DFT results

h-BN-like GaN with 4.17% Lu substitution on the cation sublattice, layers constrained to be planar, no applied stress, one SQS realization with cell contents Ga46Lu2N48 by LDA (remark: not checked against measurements) -> energy above the wurtzite phase 448.7 meV per formula unit
BH2⁻ formation from gaseous BH2(OH2) by electron-induced dipolar dissociation with loss of H2O⁺ by PBE0-D3(BJ)//ωB97X-D3(BJ) (remark: not checked against measurements; a ground state's spin is unsure; the neutral has a lower form) -> thermochemical threshold at 0 K 12.66 eV
gas-phase reaction GaH(NMe2)2 → Ga(NMe2)2 + H by PBE0-D3(BJ) -> R(Ga-H_LG) in the reactant, LG = leaving group 1.542 Å, Σ(Wiberg-Mayer bond orders) to the leaving ligand 0.93, relaxed force constant of the breaking bond 236 N/m, net charge on the dissociating ligand in the undissociated reactant from Bader analysis -0.38 e, vertical electronic dissociation energy (unrelaxed fragments) 352 kJ/mol
single gas-phase pair of neutral B and La atoms, collision: head-on, energy: CM frame, electronic state: lowest found by scalar-relativistic Hartree-Fock (remark: not checked against measurements) -> distance of closest approach r0 at E = 1 eV 1.814 Å, distance of closest approach r0 at E = 3 eV 1.665 Å, distance of closest approach r0 at E = 10 eV 1.404 Å, distance of closest approach r0 at E = 30 eV 1.158 Å, distance of closest approach r0 at E = 100 eV 0.882 Å, distance of closest approach r0 at E = 300 eV 0.633 Å
wet-etch step in which aqueous F⁻ breaks the Si-O bond of the SiO2 cluster model Si(OSiH3)(OH)2-OH, associative pathway, 3 additional explicit waters, etchant concentration 1 mol/L by ωB97M-V/C-PCM//B3LYP-D4 (remark: this method missed its lab check; the change with temperature is unreliable) -> log10 of the pseudo-first-order Eyring rate constant per bond in s⁻¹ at 80 °C and 1 mol/L etchant 1.1
ScAl in Pm-3m, O_{i} diffusion, rate-limiting transition state for 3D diffusion, O with 1 Al and 2 Sc neighbors by r2SCAN (remark: rough, from a coarse k-mesh) -> defect relaxation volume 13.1 Å3
InP in F-43m, In-site Ga at the (111) ISF, q = 0 by r2SCAN (VASP) (remark: not checked against measurements) -> segregation energy at the site closest to the fault plane (negative = bound) 0.021 eV, E_seg at the most stable site near the fault, negative for binding 0.001 eV
zincite (ZnO), (V_{Zn}–Cu_{Zn}) defect complex, charge +1, spin 2, about C1 symmetry, nucleus: Cu with 4 O at 1.82 to 1.94 Å, part of the defect and with the most spin by r2SCAN on HSE06 geometries (remark: the ground state is unsure; sensitive to the k-mesh) -> local spin population from Voronoi analysis 0.907 electrons